BaSr3Pt8Ge2Sb6 (space group Fmm2)
functional: r2SCAN meta-GGA
density of states within about 0.4 eV of the Fermi energy: 0.452 states/eV per atom

Zr2NbMoS8 (space group Imm2), neutral S-site vacancy (V_S) (site 4 of 4), 24-atom cell, from the pure elements
functional: rVV10
ΔEf: 2.91 eV

Ti4O5 (space group I4/m), Sn substituting for Ti, 1 in 16
functional: GFN1-xTB (tight binding)
density of states within about 0.4 eV of the Fermi energy: 1.783 states/eV per atom

Co2Ni (space group I4/mmm)
functional: DFT (PBEsol)
mean atomic volume: 10.5 Å³/atom

L21 YAg2In (1 1 0) surface, 9.7 Å film
functional: r2SCAN meta-GGA
density of states within about 0.2 eV of the Fermi energy: 0.556 states/eV per atom

In2Ga2S3Se (space group Cm)
functional: rev-vdW-DF2
mean atomic volume: 25.1 Å³/atom

AlGeTe3 (space group P-31m)
functional: rVV10
CBM effective mass: 0.08 mₑ

FrCuO (1 0 0) surface (space group Cmcm), 12.2 Å film
functional: r2SCAN meta-GGA
ionization potential: 2.14 eV

Cu3AgBi2O6 (space group P21/c)
functional: r2SCAN meta-GGA
density of states within about 0.4 eV of the Fermi energy: 0.380 states/eV per atom
G_Hill: 20.12 GPa
Young's modulus (Voigt–Reuss–Hill average): 56.70 GPa
maximum phonon frequency at Γ (simulation cell): 567.2 cm⁻¹
νH: 0.409
aggregate compressional wave velocity VP: 4.004 km s⁻¹

InAl2PSb2 (11-20) surface (space group P3m1), 8.5 Å film
functional: HISS
remark: doubtful: this k-mesh is coarse for a metal
ionization potential: 5.53 eV

Sc2ZnAl2 (space group P4/mbm)
functional: r2SCAN meta-GGA
a-axis lattice constant: 6.570 Å
lattice parameter c: 4.406 Å
calculated density: 3.654 g/cm3
average nearest-neighbour interatomic distance: 2.667 Å
closest atom–atom distance: 2.543 Å

zinc-blende AlP (space group F-43m)
functional: B3LYP+SOC
G_Hill: 53.90 GPa
Young's modulus (Voigt–Reuss–Hill average): 133.3 GPa
elastic stiffness constant C11: 134.7 GPa
elastic stiffness constant C12: 59.21 GPa
elastic stiffness constant C44: 68.41 GPa
νH: 0.237

Ti3Fe2Ru4Si3 (space group Imm2)
functional: HISS+SOC
hole effective mass (harmonic mean over directions): 0.325 mₑ
ΔE_mix vs. Fm-3m TiFe2Si and Fm-3m TiRu2Si: 24.73 meV atom⁻¹

Ag2In6Sn (space group Cm), neutral C in an interstitial position (C_i), 27-atom cell, from the pure elements
functional: DFT (PBEsol)
ΔEf: 2.88 eV

MnPtF6 (10-10) surface (space group R-3), 7.6 Å film
functional: r2SCAN meta-GGA
remark: not the ground state
surface energy per unit area: 0.73 J m⁻²

K3NaZn2Sn2 (space group Pm), neutral Zn on the Na site (Zn_Na), 32-atom cell, from the pure elements
functional: r2SCAN meta-GGA
remark: doubtful
ΔEf: 1.18 eV